According to HSE06, Mg4Pd3Cd (space group R-3m) has a computed VBM–CBM gap of 0.0 eV. According to PBEsol, Ga5AgSeS7 (space group R3m) has an atomic volume of 19 Å³/atom. At the HSE06 level, Na2PbMnP2O8 (space group P-3m1) shows a net magnetic moment μ of 0.4 μ_B/atom. At the WC level, Nb4Mo3Ru (space group Pmmm) (+2% biaxial strain parallel to (001)) shows a computed VBM–CBM gap of 0.0 eV.